Y4RuNi3 (P4/mmm, No. 123), (110)-oriented surface, 9.5 Å thick film by r²SCAN+rVV10 → work function 3.42 eV
HfZr3C2 (P-3m1, No. 164) by vdW-DF-cx (remark: doubtful: it includes the strain energy of another functional's geometry) → formation energy -0.68 eV per atom
Sc3Cu4Si2 (P-62m, No. 189), (10-10)-oriented surface, 21.9 Å thick film by DFT-r2SCAN → surface energy 1.88 J/m²
delafossite PdCoO2, Pd-site Sb, 1 out of 7 by DFT-r2SCAN → density of states within about 0.4 eV of the Fermi level 0.261 states/eV per atom
ZrFe4SiGe (Cmmm) by DFT (LDA) (remark: doubtful: it includes the strain energy of another functional's geometry) → formation energy -0.43 eV per atom
K2Li2ZrTe4 (C2, No. 5), Zr-site Sb, 1 out of 4 by r²SCAN+rVV10 → net spin moment of the cell 1 μB, largest spin moment on one atom 0.122 μB
BeZn2SSe2 (Imm2) by DFT-PBEsol → hole mass (harmonic mean over directions) 0.328 m_e, shear modulus (Hill average) 36.59 GPa, Young's modulus (Hill average) 94.32 GPa, Poisson's ratio (Hill average) 0.289, longitudinal speed of sound in a polycrystal 5.124 km/s
Ba5Bi2P (P-1), C substituting for P, 1 in 4 by r²SCAN+rVV10+SOC → density of states within about 0.4 eV of the Fermi level 0.542 states/eV per atom
Ga7AlSe5S3 (P3m1, No. 156) by PBEsol+D3(BJ) → theoretical widest gap near the Fermi level 1.220 eV, theoretical gap between filled and empty levels 1.220 eV
NiAu2Zn, thin (110)-oriented layer, ~8 Å thick, outermost Au replaced by Pd by TM (remark: doubtful) → density of states within about 0.2 eV of the Fermi level 0.591 states/eV per atom
BaAgGa3 (I4mm, No. 107), (100)-oriented surface, 6.7 Å thick film by DFT (LDA) → theoretical band gap 0.00 eV
21R-SiC (R3m), Se substituting for C (site 1 of 7), 14.3% Se by v2-sregTM (remark: doubtful) → net spin moment of the cell 0.159 μB, largest spin moment on one atom 0.121 μB
NaAgCdSe2 (P3m1, No. 156), (11-20)-oriented surface, 4.3 Å thick film by DFT-PBEsol → ionization energy 4.67 eV
Au3Ag3In2 (P3m1, No. 156) by HISS → theoretical band gap 0.00 eV
BaAgSbSe3 (P21/m, No. 11), (010)-oriented surface, 6.3 Å thick film by optB88-vdW (remark: doubtful: it includes the strain energy of another functional's geometry) → surface energy 0.65 J/m²
TiAlO3 (Pnma, No. 62) by DFT-PBEsol → formation energy -2.93 eV per atom